DFT results

## AlC2 (space group P6/mmm), on the lattice of AlB2
SOGGA results
min. optical phonon freq. at Γ (imag. as negative): -1052 cm-1

## FeCd2Ag (space group P4/mmm), +2% biaxial strain in the (001) plane
hybrid DFT (HSE06) results
remark: doubtful
min. optical phonon freq. at Γ (imag. as negative): 76.37 cm-1

## TiNbIn2 (space group P4/mmm)
PET-OMAD-S (machine-learned potential) results
min. optical phonon freq. at Γ (imag. as negative): 130.4 cm-1

## Er2ScInO (space group P4/mmm)
SevenNet-l3i5 (machine-learned potential) results
min. optical phonon freq. at Γ (imag. as negative): -122.2 cm-1